DFT results

1. Pt4S2Se3Te3 [Pm], neutral Se-on-Te antisite (site 3 of 3), 24-atom cell: rMS-RPBEl density of states within about 0.4 eV of the Fermi level 0.272 states/eV per atom
2. AuSn<sub>2</sub>Sb [R3m], neutral Sn monovacancy (site 1 of 2), 28-atom cell: DFT-PBEsol density of states within about 0.4 eV of the Fermi level 0.494 states/eV per atom
3. Nb<sub>4</sub>AlC<sub>3</sub> MAX phase, P atom occupying a C lattice site (site 1 of 2), 16.7% P: DFT (r2SCAN) density of states within about 0.4 eV of the Fermi level 0.407 states/eV per atom
4. Ti<sub>5</sub>Ge<sub>3</sub> [P6<sub>3</sub>/mcm], Lu atom occupying a Ti lattice site (15-fold site), 1 in 20: rev-vdW-DF2 density of states within about 0.4 eV of the Fermi level 0.734 states/eV per atom
5. Co2HfSi2 [I4/mmm], Rh substituting for Si, 1 in 10: DFT (r2SCAN) density of states within about 0.4 eV of the Fermi level 0.532 states/eV per atom
6. PdAl2 [Fm-3m], Li substituting for Al, 1 in 32: hybrid DFT (HSE06) (remark: doubtful) density of states within about 0.4 eV of the Fermi level 0.297 states/eV per atom
7. Fe<sub>2</sub>Ir<sub>4</sub>GaAl [P4/mmm], neutral Fe antisite on the Al site, 32-atom cell: DFT (r2SCAN) density of states within about 0.4 eV of the Fermi level 0.507 states/eV per atom, spin polarisation near the Fermi level -54.89 %, net spin moment of the cell 40.37 μB, largest spin moment on one atom 3.438 μB
8. AgCu2 [Fd-3m], In substituting for Ag, 1 in 8: r2SCAN+SOC density of states within about 0.4 eV of the Fermi level 0.314 states/eV per atom
9. Y<sub>12</sub>In<sub>3</sub>Al [P4/mmm], Tl atom occupying an In lattice site (site 2 of 2), 1 in 6: hybrid DFT (HSE06) density of states within about 0.4 eV of the Fermi level 1.076 states/eV per atom
10. CuSbSnS4 [Imma], Hg substituting for Sb, 1 in 4: hybrid DFT (HSE06) density of states within about 0.4 eV of the Fermi level 0.143 states/eV per atom
11. ZrGa2-type TiAl<sub>2</sub>, Ru atom occupying an Al lattice site (site 1 of 3), 12.5% Ru: r2SCAN+SOC density of states within about 0.4 eV of the Fermi level 0.661 states/eV per atom
12. MoCrC<sub>2</sub> [P-3m1]: MS-PBEl density of states within about 0.4 eV of the Fermi level 0.470 states/eV per atom
13. Au<sub>3</sub>AgZn<sub>4</sub> [R-3m], neutral Au monovacancy (14-fold site), 32-atom cell: WC density of states within about 0.4 eV of the Fermi level 0.246 states/eV per atom
14. ZrNbMn<sub>4</sub> [P-3m1]: HISS (remark: doubtful: the cells may be in different spin or electronic states, so their differences needn't come from the stated change) density of states within about 0.4 eV of the Fermi level 0.512 states/eV per atom
15. Ca<sub>5</sub>Ir<sub>3</sub>O<sub>12</sub> [P-62m], Pb atom occupying a Ca lattice site (6-fold site), 1 in 10: DFT-PBEsol density of states within about 0.4 eV of the Fermi level 0.489 states/eV per atom
16. Ba6IrPtAu2 [R3], neutral Ba vacancy (site 1 of 2), 30-atom cell: DFT (r2SCAN) density of states within about 0.4 eV of the Fermi level 0.631 states/eV per atom
17. Mg<sub>3</sub>Pd [P6<sub>3</sub>cm], neutral Pd monovacancy, 24-atom cell: hybrid DFT (HSE06) density of states within about 0.4 eV of the Fermi level 0.365 states/eV per atom
18. Sc3SiC [Pm-3m]: DFT-PBEsol density of states within about 0.4 eV of the Fermi level 0.429 states/eV per atom
19. keithconnite (Pd<sub>20</sub>Te<sub>7</sub>), Mo atom occupying a Pd lattice site (site 1 of 4), 1 in 20: DFT-PBEsol density of states within about 0.4 eV of the Fermi level 0.519 states/eV per atom
20. RhAl5 [I4/mcm]: vdW-DF-cx density of states within about 0.4 eV of the Fermi level 0.325 states/eV per atom
21. NbNi<sub>7</sub> [P-6m2]: hybrid DFT (HSE06) density of states within about 0.4 eV of the Fermi level 0.702 states/eV per atom
22. HfZrAl<sub>4</sub> [F-43m]: DFT-PBEsol density of states within about 0.4 eV of the Fermi level 0.376 states/eV per atom
23. Sr<sub>2</sub>Au<sub>4</sub>AlSn<sub>3</sub> [P-4m2]: DFT-PBEsol density of states within about 0.4 eV of the Fermi level 0.387 states/eV per atom
24. VRuCoNi [Pmmm]: SCAN (remark: doubtful) density of states within about 0.4 eV of the Fermi level 0.640 states/eV per atom, spin polarisation near the Fermi level -14.78 %, largest spin moment on one atom 1.635 μB